* the reaction SiH4* + Cl* → SiH3* + HCl* on Si-terminated TaSi2(10-12): harmonic transition-state theory on rev-vdW-DF2 (remark: this method missed its lab check on barriers; only an estimate, as no saddle converged) log10 of the forward rate constant in s⁻¹ (200 °C, per site at unit coverages) -2.6, log10 of the forward rate constant in s⁻¹ (300 °C, per site at unit coverages) 0.3, log10 of the forward rate constant in s⁻¹ (400 °C, per site at unit coverages) 2.4, log10 of the backward rate constant in s⁻¹ (300 °C, per site at unit coverages) 7.4
* non-crystalline In-Ga oxide of metal composition In:Ga = 1:5, H atom (of a hydroxyl; nearest O at 0.979 and 1.86 Å; its O has Ga at 2.00 Å (which has 4 O), In at 2.05 Å (6 O)) at interstitial H (charge -1; as a hydroxyl; nearest metals Ga at 2.5 Å, In at 2.6 Å, Ga at 2.7 Å, Ga at 3.0 Å and Ga at 3.1 Å): DFT (r2SCAN) (remark: such values missed their lab check, which had only other elements; a learned potential made the glass; metals trap two of the electrons, and in HSE06 such forms are almost never as stable as charge +1) quadrupole coupling C_Q of ²H 0.248 MHz, field-gradient asymmetry η 0.06
* bare Cu(100), ordered monolayer of the carboxylic acid C12H24O2 (R-COOH → RCOO* + ½ H2, R = undecyl), 5.26 molecules per nm², 2 per cell: rev-vdW-DF2 (remark: this kind of calculation missed its lab check; such tilts were far too large) mean tilt of the tails from the surface normal 28.5 degrees
* interstitial hydrogen in amorphous indium gallium zinc oxide (In:Ga:Zn = 1:3:6), mean of the values at the individual sites: DFT (r2SCAN) (remark: a learned potential made the glass; not checked against measurements; leaves out levels buried in the valence band, so may be too shallow; some of its traps are shallow in r2SCAN, and may ionise in a larger cell) filled Kohn-Sham defect level relative to the conduction band minimum (charge -1, as a hydroxyl beside two trapped electrons) -0.44 eV
* TS1 structure for attack of HF on Si(OSiH3)F2-OSiH3 (a molecular model of SiO2) leading to Si–O cleavage in water, 3 further explicit waters, etchant at 1 mol/L, associative path; at this point: Si-F forms and 2 H transfers: B3LYP-D4/C-PCM Si-O distance (bond to the leaving group) 1.622 Å, magnitude of the imaginary frequency 223 cm-1, Si-F distance (forming bond) 2.281 Å, angle between the forming bond and the bond to the leaving group 81 degrees
* gas-phase DI channel e⁻ + HfH3Cl → 2e⁻ + HfH2Cl⁺ + H: PBE0-D3(BJ)//ωB97X-D3(BJ) (remark: not checked against measurements) thermochemical threshold energy at 0 K 10.61 eV
* isolated neutral Ge–As atom pair, lowest-energy spin-unrestricted solution found: scalar-relativistic r²SCAN net number of unpaired spins (1.2 Å apart) 1, net number of unpaired spins (1.3 Å apart) 1, net number of unpaired spins (1.4 Å apart) 1, net number of unpaired spins (1.5 Å apart) 1, net number of unpaired spins (1.6 Å apart) 1, net number of unpaired spins (1.8 Å apart) 1
* NiAl in Pm-3m, copper on an aluminum site at an antiphase domain boundary lying on (110), displacement vector 1/2[1-11], after lateral displacement from the ideal structure: DFT (r2SCAN) Bader charge of Cu (on the site nearest the fault plane) -0.28 e, distance from Cu to its nearest atom (on the site nearest the fault plane) 2.508 Å, Bader charge of Cu (far from the fault) -0.11 e, distance from Cu to its nearest atom (far from the fault) 2.51 Å, relaxation volume (far from the fault) -1.8 Å³
* amorphous InGaZnO4 of low density (4.75 g/cm³), O atom (bonded to 2 In, 1 Ga and 1 Zn; 3.26 Å from the defect) at an O vacancy (charge +2; the missing O was bonded to 1 In, 1 Ga and 1 Zn; nearest metals Zn at 2.0 Å, In at 2.3 Å, Ga at 2.9 Å, Zn at 3.2 Å and Ga at 3.3 Å): DFT (r2SCAN) (remark: such values missed their lab check; a learned potential made the glass; the sign means little, as η is near 1) quadrupole coupling C_Q of ¹⁷O 1.43 MHz, field-gradient asymmetry η 0.96
* AlN(10-10), with one NH2 on each top Al and one H on each top N, after replacing 2.2 NH2 per nm² by Cl, reaction NH2(surface) + HCl(g) → Cl(surface) + NH3(g), in-plane supercell area: 0.93 nm2: rev-vdW-DF2//r²SCAN+rVV10 (remark: not checked against measurements) mean reaction energy (from zero up to this coverage) -0.98 eV, mean reaction energy (from 1.1 per nm² up to this coverage) -0.98 eV
* a shorted capacitor of polar (Pca21) Hf0.5Zr0.5O2 (001) between Mo(110) electrodes, 8 cation planes thick, ordered alloy, bcc Mo strained to fit the film, abrupt single-domain model, polarization counted from cubic fluorite, with Nb in place of all the outermost cations and 1/2 O added for each outermost cation at its top interface: LDA on r²SCAN+rVV10 geometries (remark: not checked against measurements) difference between the polarities in the two interfaces' mean electron barrier (polarized up minus down) -0.10 eV, energy difference between the polarities (polarized up minus down) -0.69 J/m²
* rutile MgF2, C interstitial: DFT (r2SCAN) distance from the C atom to its nearest neighbour, F (charge +4) 1.32 Å
* β-Si3N4, As incorporated on the Si sublattice, charge -1, atom: N with 2 Si at 1.72 Å and 1 As at 1.90 Å, 1.8 Å from the defect: HSE06 ΔSCF on r²SCAN geometries (remark: such values missed their lab check) core-level N 1s binding-energy shift (relative to the same site in the perfect crystal) -0.80 eV, core-level N 1s binding-energy shift (relative to the mean over N's sites in the perfect crystal) -0.69 eV
* monoclinic HfO2 in P21/c, Hg on Hf's site, net spin 0 μB at charge +2 and 1 μB at charge +1: DD-r²SCAN (remark: such values missed their lab check) relaxation energy (charge +2, from the geometry of charge +1) 1.10 eV, Huang Rhys factor (charge +2, from the geometry of charge +1) 35, effective phonon energy (charge +2, along the +2/+1 configuration coordinate) 26 meV, relaxation energy (charge +1, from the geometry of charge +2) 1.25 eV, Huang Rhys factor (charge +1, from the geometry of charge +2) 43, effective phonon energy (charge +1, along the +2/+1 configuration coordinate) 24 meV
* CH3F on Si(111) whose top Si atoms each carry one H, 0.87 intact molecules per nm²: ωB97M-V//r²SCAN+rVV10 (remark: not checked against measurements) adsorption energy (negative if bound) -0.17 eV
* a single Cu adatom on Ru(0001) with Au in a quarter of its top layer: transition-state theory on r²SCAN+rVV10 (remark: not checked against measurements; the slab's magnetism may be an artefact; the added element's arrangement is assumed) rate per path of hopping in the easiest direction (25 °C) 1.6e+06 s⁻¹, rate per path of hopping in the easiest direction (100 °C) 2.7e+07 s⁻¹, rate per path of hopping in the easiest direction (250 °C) 6.5e+08 s⁻¹, rate per path of hopping in the easiest direction (400 °C) 3.8e+09 s⁻¹
* an extra Tl atom in amorphous InGaZnO4, charge +3, Fermi level at mid-gap, mean over cells' lowest sites: DD-PBE0 on r²SCAN geometries (remark: not checked against measurements; a learned potential made the glass) solution energy (against a free Tl atom) -2.94 eV
* gas-phase reaction Rh(CH2CHCH2)(CO)2 → Rh(CO)2 + CH2CHCH2: a collision-limit estimate on ωB97M(2)//PBE0-D3(BJ) with Lindemann falloff (remark: not checked against measurements) log10 of an upper bound on the rate constant in s⁻¹ (300 °C, in 100 Pa of N2) -12.1
* N_O in amorphous In-Ga-Zn-O (In:Ga:Zn = 1:1:2), O site originally coordinated by two Ga (1.80, 1.88 Å) and one Zn (1.96 Å), Fermi level at the CBM, referenced to ½N2 and ½O2: DFT (r2SCAN) (remark: a learned potential made the glass; not checked against measurements, and a related check on crystals missed; a single hole may be bound too weakly; one site in one model) formation energy (charge 0) 4.22 eV
* O at an interstitial site in amorphous In-Zn oxide (In:Zn = 5:1 at. ratio), at a site where it rests at charge 0 as a peroxide ion, with O bonded to In at 2.13 Å, In at 2.21 Å, and O bonded to In at 2.14 Å, In at 2.33 Å, In at 2.63 Å, Fermi level at the conduction band minimum, against ½O2: hybrid DFT (HSE06) (remark: a learned potential made the glass; not checked against measurements, and a related check on crystals missed; a single hole may be bound too weakly; one site in one model) formation energy (charge -1) 1.06 eV
* wurtzite AlN with 16.7% Y on the cation sublattice, (0001)-oriented film at 0% biaxial strain, single Al40Y8N48 special quasirandom structure: r²SCAN+rVV10 (remark: not checked against measurements) lattice constant a 3.224 Å, lattice constant c 5.074 Å
* Cl-modified α-quartz SiO2(0001) with Cl in place of 6.3 OH per nm², on a surface of 9.7 geminal silanols per nm², reaction OH(surface) + HCl(g) → Cl(surface) + H2O(g), in-plane supercell area: 1.44 nm2: r²SCAN+rVV10 (remark: not checked against measurements) mean reaction energy (from zero up to this coverage) 0.48 eV, mean reaction energy (from 3.5 per nm² up to this coverage) 0.51 eV
* Al(CH3)2BrCl* + TaBr4* -> Ta(CH3)Br4* + Al(CH3)BrCl* on Al-terminated Al3Ta (110): optB88-vdW//rev-vdW-DF2 (remark: the same calculation in rev-vdW-DF2 missed its lab check; only an estimate, as no saddle converged) activation barrier from the separately adsorbed reactants 2.00 eV
* the gas-phase dissociation W(NtBu)(NMe2) → W(NtBu) + NMe2: PBE0-D3(BJ)//ωB97X-D3(BJ) (remark: not checked against measurements; a ground state's spin is unsure) bond dissociation energy at 0 K 3.56 eV
* Si vacancy near the interface of SiO2 on Si(001) under 1.5% biaxial compression, 7.7 Å from interface 1 into the Si, bonded to 4 Si atoms: DFT (r2SCAN) (remark: one site in one model; the same calculation in HSE06 missed its lab check) transition level above valence band of Si (0/-1) 0.38 eV
* dimer-reconstructed Ge(100)-(2×1) surface with each dimer atom capped by one Cl, etch step (*Ge)2GeCl2 + HCl(g) → (*Ge)GeCl3 + *GeH (HCl breaking the Ge-Ge back bond; once the site has reacted with 1 HCl), in-plane supercell area: 1.28 nm2: transition-state theory on r²SCAN+rVV10 (remark: this method missed its lab check on barriers; includes the strain of a crowded layer) log10 of the rate of crossing the barrier in s⁻¹ (from the gas at 1 Torr, per free site, 25 °C) -19.2, log10 of the rate of crossing the barrier in s⁻¹ (from the gas at 1 Torr, per free site, 250 °C) -9.7, log10 of the rate of crossing the barrier in s⁻¹ (from the gas at 1 Torr, per free site, 600 °C) -4.6, log10 of the rate constant of crossing the barrier in s⁻¹ (from the adsorbed state, 25 °C) -13.3, log10 of the rate constant of crossing the barrier in s⁻¹ (from the adsorbed state, 250 °C) -2.8
* the gas-phase dissociative ionization e⁻ + AlMe2(OH) → AlMe2 + OH⁺ + 2 e⁻: B2GP-PLYP-D3(BJ)//ωB97X-D3(BJ) (remark: not checked against measurements) thermochemical threshold energy at 0 K 18.52 eV
* W vacancy in a stack of amorphous HfO2 between W(110) electrodes with 6.2 more O per nm², outermost electrode layer at interface 1, site coordinated by 2 O + 6 W, 8.8×10¹³ cm⁻²: DFT-PBEsol (remark: one site in one model; includes a wider rearrangement of the stack; only its sign was checked against measurements) shift of the electron barrier (positive if the effective work function rises) -0.06 eV
* surface reaction CH3Cl* → CH3* + Cl* on the Ni-terminated δ-Ni2Si(100) surface (axes b < a < c): RPBE//rev-vdW-DF2 activation barrier from the adsorbed reactant 0.87 eV, energy of the transition state relative to the gas-phase reactant 0.63 eV
* substitutional N on the O site in amorphous In-Ga-O (In:Ga = 3:1), O site, d(Ga–O) = 1.93, 1.93 Å and d(In–O) = 2.13 Å in the defect-free cell: HSE06 (relaxed in HSE06) (remark: a learned potential made the glass; not checked against measurements, and a related check on crystals missed; one site in one model) transition level below conduction band (+1/0) 0.13 eV, transition level below conduction band (0/-1) 0.68 eV, transition level above valence band (+1/-1) 1.93 eV, transition level above valence band (+1/0) 2.21 eV, transition level above valence band (0/-1) 1.65 eV
* amorphous oxide with a metal composition of In:Ga:Zn = 5:1:3, O atom (bonded to 3 In at 2.11 to 2.31 Å), pristine structure from quench run 1: DFT (r2SCAN) (remark: such values missed their lab check; a learned potential made the glass) quadrupole coupling C_Q of ¹⁷O -3.04 MHz, field-gradient asymmetry η 0.59
* gas-phase dissociative electron attachment e⁻ + GeH2Me2 → GeHMe2 + H⁻: B2GP-PLYP-D3(BJ)//ωB97X-D3(BJ) (remark: not checked against measurements) thermochemical threshold energy at 0 K 3.04 eV